Calculations on a N$_\text{O}$ center in rutile SnO$_{2}$ (space group P4$_{2}$/mnm) (charge +1, spin 1, about Cs symmetry, nucleus: Sn with 5 O at 1.97 to 2.07 Å and 1 N at 2.14 Å, 2.14 Å from the atom with the most spin) with r2SCAN on HSE06 geometries (remark: this charge is never the stable one; the isotropic part lacks core polarization) yield a ¹¹⁹Sn isotropic hyperfine parameter of 232 MHz and an anisotropic part (A∥ − a)/2 of the ¹¹⁹Sn hyperfine interaction of 4.70 MHz.